DFT results

Task: estimate the revTPSS result for MgSc2Co [P4/mmm] (remark: doubtful: the cell isn't fully relaxed).
Answer: net spin moment 0.19 μ_B/atom

Task: estimate the HSE06 result for trigonal TaFeAgO$_6$ [P312] (lattice fixed to that of TaRuAgO$_6$).
Answer: net spin moment 0.22 μ_B/atom